Calculated properties

At the GGA-PBEsol level, the band of the Mo-Cl stretch of Cl bonded to Mo (mixed with the skeletal bend at Mo bonded to Cl and three O; one mode per cell) at the reacting site after the step O-H* + MoO2Cl2 → O-MoO2Cl* + HCl on hydroxylated cubic bixbyite In2O3(111) at a bridging OH coverage of 3.4 per nm² (computational cell 1.8 nm² in area) (remark: such values missed their lab check in r2SCAN+rVV10; noisy force constants; the product may have lower forms) shows a harmonic wavenumber of 448 cm-1.

According to ωB97M-V//ωB97X-D3(BJ), gaseous MoCl(NCMe) (name: (acetonitrile)chloromolybdenum) (remark: not checked against measurements; spin-contaminated) has an anion vertical detachment energy of 1.70 eV.

At the rev-vdW-DF2 level, RuCp2 adsorbed on bare Rh(111) (coverage 1.01 per nm², reacted: split into RuC10H8 (on Rh) and 2 × H (on Rh), 2 C-H bonds opened) (remark: the same calculation in r2SCAN+rVV10 missed its lab check; other products may be lower) shows a reactive adsorption energy from the gas (negative if exothermic) of -2.14 eV.

According to optB88-vdW//r2SCAN+rVV10, an inhibitor layer of aniline (bound by aniline + OH* → C6H6N* + H2O) on amorphous MoO3 with an OH density of 4.1 nm⁻², as a model of native Mo oxide (1.46 nm² of surface per supercell) (remark: r2SCAN+rVV10 missed its lab check on layers' densities and losses; one patch of a glass that a learned potential made; this layer may not form) has a reaction energy per added molecule (from 0 to 0.7 per nm²) of -0.19 eV, a reaction energy per added molecule (from 0.7 to 1.4 per nm²) of 0.03 eV, a reaction energy per added molecule (from 1.4 to 2 per nm²) of -0.15 eV, a reaction energy per added molecule (from 2 to 2.7 per nm²) of -0.09 eV and a reaction energy per added molecule (from 2.7 to 3.4 per nm²) of 0.53 eV.

At the scalar-relativistic PBE0 level, the isolated neutral Xe–Tl diatomic system (lowest state found, impact parameter b = 0, vs. E_cm) (remark: not checked against measurements) shows a distance of closest approach (at 300 eV) of 1.055 Å, a distance of closest approach (at 1000 eV) of 0.789 Å and a distance of closest approach (at 3000 eV) of 0.578 Å.

According to rev-vdW-DF2//r2SCAN+rVV10, the reaction Ru(EtCp)2 → C14H17Ru* + H* (by C-H scission, and then H2O leaves to the gas; Ru(EtCp)2 = bis(ethylcyclopentadienyl)ruthenium) at a full inhibitor layer of ethanol (bound by EtOH + OH* → C2H5O* + H2O; 5.6 per nm²), less one molecule per cell, on Cu2O(100) model of the Cu native oxide, with 5.6 bridging OH sites per nm² (1.43 nm² of surface per supercell) (remark: not checked against measurements; from a constrained structure, not a true saddle; the highest top is that of the by-product's leaving) has a transition-state energy (relative to the separated reactants) of 1.34 eV, an activation barrier (from the adsorbed state) of 1.91 eV and an energy of an earlier top, at which the bonds change (relative to the separated reactants) of 1.08 eV.

According to ωB97M-V//ωB97X-D3(BJ), the gas-phase dissociation CHFCl → CHCl + F (remark: not checked against measurements; a ground state's spin is unsure) has a bond dissociation energy at 0 K of 4.80 eV.

According to ωB97X-D3(BJ), gaseous TiClI⁺ (doublet, cation of: chloroiodotitanium) has a harmonic wavenumber (mode 1 of 3 in ascending order) of 71 cm-1, a harmonic wavenumber (mode 2 of 3 in ascending order) of 346 cm-1 and a harmonic wavenumber (mode 3 of 3 in ascending order) of 540 cm-1.